Computed values

Within r2SCAN, AlNiO2 (P63/mmc) is found to have a ΔHf of -2.23 eV atom⁻¹. Within HSE06, TaKSe3 (Cmc21) is found to have a ΔHf of -1.06 eV atom⁻¹. Within HSEsol, Ag4MgSnTe4 (P4mm) is found to have a ΔHf of -0.31 eV atom⁻¹. Within r²SCAN+rVV10, SnAu2Tl2S4 (Ibam) is found to have a ΔHf of -0.33 eV atom⁻¹. NbLi2RbS4 (I-42m) was studied in r2SCAN, where its ΔHf equals -1.36 eV atom⁻¹. Within optB86b-vdW, tetragonal BiOI (P4/nmm) is found to have a ΔHf of -1.06 eV atom⁻¹. Within r2SCAN, GaPdLu (P-62m) is found to have a ΔHf of -0.90 eV atom⁻¹. BaBO2Cl (P21) was studied in optB86b-vdW, where its ΔHf equals -2.83 eV atom⁻¹.